Simulation summary

* ordered Cs₀.₅Li₀.₅O₄Br₀.₅Cl₀.₅ (space group R3m): PBEsol electron effective mass 0.93 mₑ
* orthorhombic BaSi₂, (100) biaxial strain, ε = +2.4%: r2SCAN electron effective mass 0.45 mₑ
* Sr₂SnO₄ (space group P4₂/ncm), (001) biaxial strain, ε = +3.6%: MS2 electron effective mass 0.40 mₑ
* Lu₅N₃O₃ (space group Pmm2): PBEsol electron effective mass 0.42 mₑ
* ordered Si₀.₅Ge₂.₅N₄ (space group Pm): r2SCAN electron effective mass 0.29 mₑ
* Cs₂Rb₂AgAuP₂ (space group C2), shear strain of +1.2% between the [010] and [100] directions: PBEsol electron effective mass 0.43 mₑ
* Y2CuAgO4 (space group P-6m2): LDA electron effective mass 0.77 mₑ
* ordered Mg₀.₂₅Cd₀.₇₅S₀.₅Te₀.₂₅Se₀.₂₅ (space group Pm), lattice fixed to that of MgZn₃S₂TeSe: LDA electron effective mass 0.15 mₑ
* Be₂Cd₃SSe₄ (space group I4̄m2), (001) biaxial strain, ε = +1.5%: mBJ electron effective mass 0.22 mₑ
* LiLa₂FeO₆ (space group R3̄), uniaxial [0001] strain of -1.5%: LDA+U (remark: not the ground state) electron effective mass 1.38 mₑ
* ilmenite-type ZnSnO₃: PBEsol+D3 electron effective mass 0.18 mₑ
* BaSnHf2O6 (space group Pmm2): vdW-DF-cx (remark: doubtful) electron effective mass 0.88 mₑ
* Tl₂TeO₂F₄ (space group I4/m): PBEsol electron effective mass 0.90 mₑ
* MgSb₄O₈ (space group P1̄), lattice fixed to that of MgBi₄O₈: PBEsol electron effective mass 0.87 mₑ
* Kr (space group P6₃/mmc): MS-B86bl electron effective mass 0.55 mₑ [experimental value: Kr (solid, Fm-3m): electron mass = 0.5 m_e (from Wannier series of methyl iodide impurity, impurity absorption spectra)]
* CuAgCrO₄ (space group I4̄): r2SCAN electron effective mass 0.66 mₑ